{"compound": "TiVRu", "space_group": "P3m1", "method": "r2SCAN", "mean Bader charge (Ti) [e]": 1.28, "mean Bader charge (V) [e]": 0.53, "mean Bader charge (Ru) [e]": -1.81}
{"compound": "Cs4H2IBr", "space_group": "P2/m", "method": "r2SCAN+rVV10", "mean Bader charge (Cs) [e]": 0.79, "mean Bader charge (H) [e]": -0.77, "mean Bader charge (I) [e]": -0.79, "mean Bader charge (Br) [e]": -0.84}
{"compound": "RbTeSe", "space_group": "C2", "method": "r2SCAN+rVV10", "mean Bader charge (Rb) [e]": 0.81, "mean Bader charge (Te) [e]": -0.01, "mean Bader charge (Se) [e]": -0.79}
{"compound": "PdAsTe4", "space_group": "P2/m", "method": "r2SCAN+rVV10", "mean Bader charge (Pd) [e]": -0.13, "mean Bader charge (As) [e]": 0.12, "mean Bader charge (Te) [e]": 0.00}
{"compound": "Sc7Au2Se2", "space_group": "Imm2", "method": "r2SCAN", "mean Bader charge (Sc) [e]": 1.35, "mean Bader charge (Au) [e]": -3.00, "mean Bader charge (Se) [e]": -1.72}
{"compound": "CrNi2Rh5", "space_group": "I4/mmm", "method": "r2SCAN", "mean Bader charge (Cr) [e]": 1.03, "mean Bader charge (Ni) [e]": 0.18, "mean Bader charge (Rh) [e]": -0.28}
{"compound": "Rb2CuBr4", "space_group": "P4/mmm", "method": "r2SCAN+U+rVV10", "mean Bader charge (Rb) [e]": 0.85, "mean Bader charge (Cu) [e]": 0.76, "mean Bader charge (Br) [e]": -0.61}
{"compound": "C14 Laves phase YbMg2", "method": "r2SCAN", "mean Bader charge (Yb) [e]": 0.97, "mean Bader charge (Mg) [e]": -0.49}